## hydroxylated hexagonal La2O3(0001) (10.0 OH/nm²), reaction OH* + aniline → NHPh* + H2O, 10 Pa gas pressure, 1.20 nm² cell
transition-state theory on HSE06-D3(BJ)//r²SCAN+rVV10 results
remark: r2SCAN+rVV10 missed its lab check on sticking probabilities; includes a rearrangement of the surface; the slab has a lower form; the surface has many forms, and lower ones may exist
log10(r_net / s⁻¹) per site at 150 °C, competing reactions neglected: -2.2
log10(r_net / s⁻¹) per site at 250 °C, competing reactions neglected: -0.4
log10(r_net / s⁻¹) per site at 350 °C, competing reactions neglected: 0.1
log10(r_net / s⁻¹) per site at 450 °C, competing reactions neglected: 0.5

## clean Ru(0001) surface, reaction MoCl5 → MoCl4* + Cl* at a full inhibitor layer of pyridine (bound by pyridine → pyridine*; 2.5 per nm²), 10 Pa gas pressure, 1.57 nm² cell
transition-state theory on optB88-vdW//r²SCAN+rVV10 results
remark: not checked against measurements; includes a rearrangement of the surface; the inhibitors move aside, over an unknown barrier; with estimated vibrations
log10(r_net / s⁻¹) per site at 250 °C, competing reactions neglected: 4.1
log10(r_net / s⁻¹) per site at 400 °C, competing reactions neglected: 4.1
log10(r_net / s⁻¹) per site at 550 °C, competing reactions neglected: 4.0

## amorphous MoO3 with 4.1 OH per nm² (a model of molybdenum's native oxide), reaction [C6H6N]* + HfCl4 → Cl* + [C6H6N]HfCl3 at a full inhibitor layer of aniline (bound by aniline + OH* → C6H6N* + H2O; 2.7 per nm²), 1.46 nm² cell, gas at 10 Pa
transition-state theory on r²SCAN+rVV10 results
remark: not checked against measurements; from a constrained structure, not a true saddle; one patch of a glass that a learned potential made; the products lie above the transition state; with estimated vibrations
log10(r_net / s⁻¹) per site at 150 °C, competing reactions neglected: -5.9
log10(r_net / s⁻¹) per site at 250 °C, competing reactions neglected: -4.4
log10(r_net / s⁻¹) per site at 350 °C, competing reactions neglected: -3.8

## amorphous Si3N4 film surface with NH2 and NH site densities of 4.3 and 4.3 nm⁻², respectively, reaction Mo(CO)6 → MoC6O6(NH2)* (in which the surface's Si-N bond parts, with what it took from the surface in brackets) at a full inhibitor layer of HCOOH (bound by HCOOH + NH2* → CHO2* + NH3; 4.3 per nm²), less one molecule per cell,, 10 Pa gas pressure, 1.16 nm² cell
transition-state theory on ωB97M-V//r²SCAN+rVV10 results
remark: not checked against measurements; an unconfirmed saddle; its edge-sharing tetrahedra may be unusually reactive; one patch of a glass that a learned potential made; the slab has a lower form; with estimated vibrations
log10(r_net / s⁻¹) per site at 150 °C, competing reactions neglected: -13.3
log10(r_net / s⁻¹) per site at 250 °C, competing reactions neglected: -11.1
log10(r_net / s⁻¹) per site at 350 °C, competing reactions neglected: -9.7

## a-HfO2 with an OH site density of 6.7 sites/nm², reaction O-H* + Hf(NMe2)4 → O-Hf(NMe2)3* + HNMe2 (Hf(NMe2)4 = tetrakis(dimethylamido)hafnium) at a full inhibitor layer of 1,2,4-triazole (bound by triazole + OH* → C2H2N3* + H2O; 4.2 per nm²), less one molecule per cell,, 10 Pa gas pressure, 1.19 nm² cell
transition-state theory on rev-vdW-DF2//r²SCAN+rVV10 results
remark: not checked against measurements; from a constrained structure, not a true saddle; one patch of a glass that a learned potential made; the top may be a constrained point on the way into the layer; with estimated vibrations
log10(r_net / s⁻¹) per site at 150 °C, competing reactions neglected: -5.1
log10(r_net / s⁻¹) per site at 250 °C, competing reactions neglected: -5.6
log10(r_net / s⁻¹) per site at 350 °C, competing reactions neglected: -5.9

## a-SiO2 with an OH site density of 4.1 sites/nm², reaction O-H* + RuO4 → O-RuO3(OH)* at a full inhibitor layer of trimethoxy(propyl)silane (bound by Si(nPr)(OMe)3 + H* → SiC5H13O2* + CH4O; 2.8 per nm²), 10 Pa gas pressure, 1.45 nm² cell
transition-state theory on optB88-vdW//r²SCAN+rVV10 results
remark: not checked against measurements; an unconfirmed saddle; one patch of a glass that a learned potential made; the product can fall back, so it assumes a further step that takes 1 s; the slab has a lower form; with estimated vibrations
log10(r_net / s⁻¹) per site at 150 °C, competing reactions neglected: -28.3
log10(r_net / s⁻¹) per site at 250 °C, competing reactions neglected: -25.2
log10(r_net / s⁻¹) per site at 350 °C, competing reactions neglected: -23.1

## bare Cu(111), reaction [C4H9S]* + Hf(MeCp)2Me(OMe) → Me* + [C4H9S]Hf(MeCp)2(OMe) (Hf(MeCp)2Me(OMe) = methoxo(methyl)bis(methylcyclopentadienyl)hafnium) at a full inhibitor layer of butanethiol (bound by BuSH → C4H9S* + ½ H2; 6.1 per nm²), less one molecule per cell,, 1.48 nm² cell, gas at 10 Pa
transition-state theory on optB88-vdW//r²SCAN+rVV10 results
remark: not checked against measurements; from a constrained structure, not a true saddle; the final products' energy is unknown; with estimated vibrations
log10(r_net / s⁻¹) per site at 150 °C, competing reactions neglected: -43.6
log10(r_net / s⁻¹) per site at 250 °C, competing reactions neglected: -35.9
log10(r_net / s⁻¹) per site at 350 °C, competing reactions neglected: -30.7

## a-Ta2O5 with an OH site density of 4.7 sites/nm², reaction O-H* + MoOF4 → O-MoOF3* + HF, 10 Pa gas pressure, 1.27 nm² cell
transition-state theory on HSE06-D3(BJ)//r²SCAN+rVV10 results
remark: r2SCAN+rVV10 missed its lab check on sticking probabilities; a lower path may exist; a proton moves first, over the path's highest saddle; includes a surface proton's move; one patch of a glass that a learned potential made; the slab has a lower form; with estimated vibrations
log10(r_net / s⁻¹) per site at 150 °C, competing reactions neglected: 4.3
log10(r_net / s⁻¹) per site at 250 °C, competing reactions neglected: 4.2
log10(r_net / s⁻¹) per site at 350 °C, competing reactions neglected: 4.2
log10(r_net / s⁻¹) per site at 450 °C, competing reactions neglected: 4.2

## bare W(110), reaction Hf(NMe2)4 → Hf(NMe2)3* + NMe2* (Hf(NMe2)4 = tetrakis(dimethylamido)hafnium) at a full inhibitor layer of ethanol (bound by EtOH → C2H5O* + ½ H2; 6.7 per nm²), less one molecule per cell,, 1.48 nm² cell, gas at 10 Pa
transition-state theory on r²SCAN+rVV10 results
remark: not checked against measurements; from a constrained structure, not a true saddle; the final products' energy is unknown; the reference layer relaxed to a lower form; with estimated vibrations
log10(r_net / s⁻¹) per site at 150 °C, competing reactions neglected: -33.5
log10(r_net / s⁻¹) per site at 250 °C, competing reactions neglected: -28.5
log10(r_net / s⁻¹) per site at 350 °C, competing reactions neglected: -25.0

## clean Mo(110) surface, reaction Mo-[C3H7Si]* + MoCl5 → Mo-MoCl4* + [C3H7Si]Cl at a full inhibitor layer of trichloro(propyl)silane (bound by Si(nPr)Cl3 → SiC3H7* + 3 Cl*; 2.0 per nm²), 10 Pa gas pressure, 1.54 nm² cell
transition-state theory on r²SCAN+rVV10 results
remark: not checked against measurements; a higher saddle may lie on the way; from a constrained structure, not a true saddle; other bonds change too; the product can fall back, so it assumes a further step that takes 1 s; with estimated vibrations
log10(r_net / s⁻¹) per site at 250 °C, competing reactions neglected: -5.0
log10(r_net / s⁻¹) per site at 400 °C, competing reactions neglected: 0.1
log10(r_net / s⁻¹) per site at 550 °C, competing reactions neglected: 2.7

## amorphous Al2O3 surface with 7.2 F atoms per nm², reaction Ru(tmm)(CO)3 → Ru(tmm)(CO)2* + CO (Ru(tmm)(CO)3 = tricarbonyl(trimethylenemethane)ruthenium), 10 Pa gas pressure, 1.11 nm² cell
transition-state theory on ωB97M-V//r²SCAN+rVV10 results
remark: r2SCAN+rVV10 missed its lab check on sticking probabilities; one patch of a glass that a learned potential made; the slab has a lower form
log10(r_net / s⁻¹) per site at 150 °C, competing reactions neglected: -7.6
log10(r_net / s⁻¹) per site at 250 °C, competing reactions neglected: -6.3
log10(r_net / s⁻¹) per site at 350 °C, competing reactions neglected: -5.4
log10(r_net / s⁻¹) per site at 450 °C, competing reactions neglected: -4.8

## H-passivated Si(100)-2×1 with each dimer atom bonded to one H, reaction PCl3 → PCl2* + Cl*, 10 Pa gas pressure, 1.18 nm² cell
transition-state theory on HSE06-D3(BJ)//r²SCAN+rVV10 results
remark: r2SCAN+rVV10 missed its lab check on sticking probabilities; with estimated vibrations
log10(r_net / s⁻¹) per site at 150 °C, competing reactions neglected: -12.9
log10(r_net / s⁻¹) per site at 250 °C, competing reactions neglected: -10.5
log10(r_net / s⁻¹) per site at 350 °C, competing reactions neglected: -8.8
log10(r_net / s⁻¹) per site at 450 °C, competing reactions neglected: -7.6

## bare TiN(100), reaction MoOF4 → MoOF3* + F* at a full inhibitor layer of aniline (bound by aniline → C6H6N* + ½ H2; 4.5 per nm²), 1.78 nm² cell, gas at 10 Pa
transition-state theory on r²SCAN+rVV10 results
remark: not checked against measurements; from a constrained structure, not a true saddle; other bonds change too; the adsorbed precursor is ionized, so this holds only at about one per cell; the inhibitors move aside, over an unknown barrier; the top may be a constrained point on the way into the layer; with estimated vibrations
log10(r_net / s⁻¹) per site at 250 °C, competing reactions neglected: -4.8
log10(r_net / s⁻¹) per site at 400 °C, competing reactions neglected: -3.8
log10(r_net / s⁻¹) per site at 550 °C, competing reactions neglected: -3.0

## Cu2O(100) with 5.6 bridging OH per nm² (a model of copper's native oxide), carrying the product of O-H* + Ru(PhEt)(Et-chd) → O-Ru(PhEt)(Et-chd·H)*, reaction Ru(PhEt)(Et-chd·H)* + H2 → RuH(PhEt)(Et-chd·H)* + H* (with that H on an atom that held the fragment), 1.43 nm² cell, gas at 10 Pa
transition-state theory on optB88-vdW//r²SCAN+rVV10 results
remark: not checked against measurements; a by-product's leaving isn't counted; a lower path may exist; a product has no bond to the surface, and might desorb; other bonds change too; with estimated vibrations
log10(r_net / s⁻¹) per site at 150 °C, competing reactions neglected: -9.0
log10(r_net / s⁻¹) per site at 250 °C, competing reactions neglected: -6.5
log10(r_net / s⁻¹) per site at 350 °C, competing reactions neglected: -4.8
log10(r_net / s⁻¹) per site at 450 °C, competing reactions neglected: -4.4

## a-WO3 with 4.1 OH/nm² (W native oxide model), reaction O-H* + Ru(acac)2(CO)2 → O-Ru(acac)(CO)2* + Hacac (Ru(acac)2(CO)2 = bis(acetylacetonato)dicarbonylruthenium), 10 Pa gas pressure, 1.46 nm² cell
transition-state theory on optB88-vdW//r²SCAN+rVV10 results
remark: r2SCAN+rVV10 missed its lab check on sticking probabilities; a higher saddle may lie on the way; one patch of a glass that a learned potential made; the saddle covers only part of the step
log10(r_net / s⁻¹) per site at 150 °C, competing reactions neglected: 1.4
log10(r_net / s⁻¹) per site at 250 °C, competing reactions neglected: 1.1
log10(r_net / s⁻¹) per site at 350 °C, competing reactions neglected: 0.4
log10(r_net / s⁻¹) per site at 450 °C, competing reactions neglected: -0.1